* Co2Si2Y [I4/mmm], keeping the LaCo2Si2 lattice: DFT (PBEsol) ρλ product along [001] 10.80 10⁻¹⁶ Ω m²
* IrPtNiAl3 [P4mm]: DFT (PBEsol) ρλ product along [001] 15.30 10⁻¹⁶ Ω m²
* Sc2C [P-3m1]: DFT (PBEsol) ρλ product along [001] 36.19 10⁻¹⁶ Ω m²
* NiAgCu2 [P-3m1]: DFT (PBEsol) ρλ product along [001] 10.66 10⁻¹⁶ Ω m², ν (Hill average) 0.344, aggregate compressional wave velocity VP 4.914 km/s, polycrystalline shear wave velocity 2.394 km/s, Debye temperature (elastic) 344.5 K
* AuNi3Sn2 [P-3m1]: DFT (PBE) ρλ product along [001] 13.74 10⁻¹⁶ Ω m²
* 6R-S2Ta [R3m], initial space group R3m, form 2: PBE+D3(BJ) ρλ product along [001] 416.6 10⁻¹⁶ Ω m², energy relative to the 2H phase 2.22 meV per atom
* Al2Si2Sr [P-3m1]: DFT (PBE) ρλ product along [001] 188.2 10⁻¹⁶ Ω m²
* Ni2Ge3 [P-3m1]: DFT (PBE) ρλ product along [001] 7.935 10⁻¹⁶ Ω m²
* In2Zn3 [R-3m]: DFT (PBE) ρλ product along [001] 11.27 10⁻¹⁶ Ω m²
* Ge2Ni2Sr [I4/mmm]: DFT (PBEsol) ρλ product along [001] 12.70 10⁻¹⁶ Ω m²